Calculated properties

formula, case, functional, remark, "W–O distance for the bond formed in the reaction, in the product [Å]"
"hydroxylated α-Al2O3(0001), with 15.3 bridging OH per nm²", "reaction O-H* + O-WF5* → (O)2WF4* + HF (later ligand exchange; following O-H* + WF6 → O-WF5* + HF; the grafted W is bonded to one O of the surface), 1.37 nm² cell", r2SCAN+rVV10, -, 1.89
hydroxylated wurtzite ZnO(0001) with 5.6 bridging OH/nm², "reaction O-H* + WF6 → O-WF5* + HF (first ligand exchange), 1.08 nm² cell", r2SCAN+rVV10, the polar slab has an unscreened field, 1.77